formula  symmetry  method  result
GaMn₂Pd₅  Pbam  r2SCAN  saturation magnetization 0.92 T; spin polarization at the Fermi level 50 %
GdH₇Ni₄Rh  F4̄3m  r2SCAN  saturation magnetization 0.70 T; spin polarization at the Fermi level 64 %
CdCl₈NpTl₂  P2/m  r²SCAN+rVV10  saturation magnetization 0.094 T
AgNiPt₄  P4/mmm  r2SCAN  saturation magnetization 0.24 T; spin polarization at the Fermi level -27 %
S₄Y₅  R3̄m  r2SCAN  saturation magnetization 0.047 T; spin polarization at the Fermi level 6 %
O₁₅Sr₄Ti₅Y  C2/m  r²SCAN+U  saturation magnetization 0.036 T; spin polarization at the Fermi level 56 %
Fe₈SnTi₃  R3m  r2SCAN  saturation magnetization 1.10 T; spin polarization at the Fermi level -10 %
BaCl₈Co₂Ni  P3̄  r²SCAN+U  saturation magnetization 0.16 T
Am₃N₂  P3̄m1  r²SCAN+rVV10  saturation magnetization 2.50 T; spin polarization at the Fermi level 85 %
K₂Pa₂PuSe₆  C2/m  r²SCAN+rVV10  saturation magnetization 0.26 T; spin polarization at the Fermi level 100 %
Ni₂P₄U₃  C2/m  r2SCAN  saturation magnetization 0.47 T; spin polarization at the Fermi level 50 %
TlMgNpBr6  P-31c  r²SCAN+U  saturation magnetization 0.14 T